When lead sulphide (PbS) (space group P-62m) is calculated with GGA-PBE, the formation energy is -0.39 eV per atom. Measurements on PbS (Fm-3m) find a formation enthalpy of -100.4 kJ/mol (298 K).

When Zn3Al2Te6 (space group Cm) is calculated with HSEsol, the formation energy is -0.56 eV per atom.

We ran r²SCAN+U on Ba2CrTaO6 (space group Fm-3m) and found that its formation energy is -3.18 eV per atom.

When SrCo3O6 (space group Cm) is calculated with r²SCAN+U, the formation energy is -1.61 eV per atom.

When Zr2Nb3Si4 (space group P21/c) is calculated with GGA-PBEsol, the formation energy is -0.94 eV per atom.

When ScNi3Si2 (space group P6/mmm) is calculated with GGA-PBE, the formation energy is -0.70 eV per atom.

We ran r²SCAN on thallium(I) hexafluoroantimonate (TlSbF6) (space group Fm-3m) and found that its formation energy is -2.44 eV per atom.

When Ca2FeO4 (space group P31m) is calculated with r²SCAN+U, the formation energy is -2.50 eV per atom.

When MgTeO3 (space group P63mc) is calculated with r²SCAN+rVV10, the formation energy is -1.93 eV per atom.

We ran r²SCAN on NaMoTe2 (space group R-3m) and found that its formation energy is -0.48 eV per atom.

We ran r²SCAN on TiTaN2 (space group R-3m) and found that its formation energy is -1.49 eV per atom.

When TiTaCo4Al2 (space group R-3m) is calculated with r²SCAN, the formation energy is -0.55 eV per atom.

When Ba3(BO3)2 (space group C2/c) is calculated with r²SCAN, the formation energy is -3.03 eV per atom.

We ran r²SCAN on GdGaWO6 (space group P-1) and found that its formation energy is -2.69 eV per atom.

When LuCoGe2 (space group Cmcm) is calculated with r²SCAN, the formation energy is -0.51 eV per atom.

We ran r²SCAN+rVV10 on zinc(II) hydroxide (Zn(OH)2) (space group Cmc2_1) (spin-unpolarized) and found that its formation energy is -1.28 eV per atom. In experiments on Zn(OH)2 (ε, P212121), the formation enthalpy is -153.74 kcal/mol (298.15 K).